At the r2SCAN+SOC level, Sr_Sc in AlB2-type ScB2 (12.5% Sr) shows a density of states within about 0.4 eV of the Fermi level of 0.283 states/eV per atom.
At the MACE-MPA-0 (machine-learned potential) level, Sr3YAu4Al4 in Pm shows an energy of formation of -0.63 eV per atom.
According to HISS, Pt substituting for Co in ScNbCo4 in F-43m (1 in 16) has a density of states within about 0.4 eV of the Fermi level of 0.645 states/eV per atom.
At the PBEsol level, Co_Pt (next to 1 Mn and 11 Pt) in Pt8Mn in I4/mmm (1 in 24) (remark: doubtful) shows a net spin moment of the cell of 14.99 μB.
At the HSE06 level, the (100) facet of SnAu3Pd4 in I4/mmm (8.4 Å film) (remark: doubtful) shows a density of states within about 0.2 eV of the Fermi level of 0.292 states/eV per atom.
At the HSE06 level, the (10-10) facet of BiNa3 in P-3c1 (13.5 Å film) shows an ionization potential of 3.72 eV.
According to HSE06, neutral Mo_i in MoK2O3S in C2/m (28-atom cell) has a largest shift of a host atom of 0.974 Å.
According to PBEsol, K5CuBi2 in R-3m (remark: doubtful) has a hole mass (harmonic mean over directions) of 0.824 m_e.
According to r2SCAN+SOC, In_Al in Al2RhZr in P4/mmm (1 in 16) has a density of states within about 0.4 eV of the Fermi level of 0.545 states/eV per atom.
At the BEEF-vdW level, the (110) facet of InFe2Ti in P4/mmm (4.2 Å film) (remark: doubtful: it includes the strain energy of another functional's geometry) shows a surface energy of 1.16 J/m².
According to r2SCAN, Ir_Cd in wurtzite CdTe (1 in 18) has a net spin moment of the cell of 3 μB and a largest spin moment on one atom of 1.507 μB.
At the r2SCAN+rVV10 level, the (001) facet of HfTlSe2Cl in P2_1/m (8.5 Å film) shows a surface energy of 0.19 J/m².
According to HSE06, Ta_Ti (next to 4 Cu and 4 Ru) in CuRu3Ti4 in Pmmm (1 in 16) has a substitution energy of 0.41 eV.
At the mBEEF level, Ni_Cu (next to 6 Cu, 3 Mg and 3 Sr) in Cu8Mg3Sr in P3m1 (1 in 24) shows a density of states within about 0.4 eV of the Fermi level of 0.345 states/eV per atom.
At the r2SCAN level, the (100) facet of ZnCu2Sr2O2Se2 in I4/mmm (8.1 Å film) shows an electron affinity of 3.19 eV.
At the r2SCAN+rVV10 level, C_N (site 1 of 4) in ordered Sc0.125In0.875N in C2/m (1 in 16) (remark: doubtful) shows a net spin moment of the cell of 0.269 μB and a largest spin moment on one atom of 0.095 μB.
At the mTASK level, a neutral P vacancy in Al3PAs2 in C2 (48-atom cell) (remark: doubtful: the moment doesn't fit the electron count, so bands are partly filled on this k-mesh) shows a net spin moment of the cell of 1.255 μB and a largest spin moment on one atom of 0.065 μB.
According to PET-OMat-S (machine-learned potential), the (10-10) surface of Ti5Ru in P63/mmc (4.7 Å film) has a surface energy of 1.46 J/m².
At the r2SCAN level, ordered BaZn0.75Cd0.25OS in Cm shows a calculated band gap of 2.77 eV.
At the r2SCAN level, Ga3NiSc3Ge2 in P-62m shows a lattice constant a of 6.649 Å, a lattice constant c of 3.940 Å, a density of 6.031 g/cm³, a mean distance to the nearest neighbour of 2.587 Å and a shortest distance between two atoms of 2.512 Å.
According to PBEsol, the (10-10) facet of Al2NbHf3 in P-3m1 (8.3 Å film) has a density of states within about 0.2 eV of the Fermi level of 0.927 states/eV per atom.
According to PBEsol, a neutral N-on-Si antisite in Ti2SiN in P63/mmc (32-atom cell) has a density of states within about 0.4 eV of the Fermi level of 0.442 states/eV per atom.
At the PET-OMAD-S+D3(BJ) (machine-learned potential) level, neutral V_S (site 3 of 3) in ordered SnS0.75SeTe0.25 in Pm (24-atom cell, from the pure elements) shows a defect formation energy of 1.76 eV.
According to HISS, Se_S in InSc2S4 in I4_1/amd (1 in 16) has a density of states within about 0.4 eV of the Fermi level of 0.060 states/eV per atom.
At the LDA+U level, CrMg5Si6O18 in Ima2 (far pair) shows a net spin moment of the cell of 8 μB and a largest spin moment on one atom of 3.681 μB.
At the LDA level, Co2TaB4 in Immm shows a density of states within about 0.2 eV of the Fermi level of 0.297 states/eV per atom.
At the r2SCAN level, Fe_Cr in Cu7Cr in Fm-3m (1 in 4) shows a substitution energy of 0.26 eV.
At the r2SCAN level, AlSrBa2O in P4/mmm (remark: doubtful) shows a lattice constant a of 5.526 Å and a mean distance from Ba to its 2 nearest neighbours of 2.763 Å.
According to HSE06, the (11-20) facet of Pd2Co5Fe in P3m1 (6.4 Å film) (remark: doubtful: the cells may be in different spin or electronic states, so their differences needn't come from the stated change) has a density of states within about 0.2 eV of the Fermi level of 0.178 states/eV per atom, a spin polarisation near the Fermi level of 10.24 % and a largest spin moment on one atom of 3.359 μB.
According to r2SCAN, ordered Ge5Sn0.5Si1.5C in Cm has a density of states within about 0.4 eV of the Fermi level of 0.105 states/eV per atom and an energy of mixing from Ge5Si2C and Ge5Sn2C in the Cmm2 structure of 17.41 meV/atom.
At the PET-OMat-S (machine-learned potential) level, the (010) facet of Al2MoTi in Imm2 (12.6 Å film) shows a surface energy of 1.84 J/m².
According to PBEsol, the (110) surface of Zr2TaFe in P4mm (10.9 Å film) has a density of states within about 0.2 eV of the Fermi level of 0.984 states/eV per atom, a spin polarisation near the Fermi level of -2.65 % and a largest spin moment on one atom of 0.782 μB.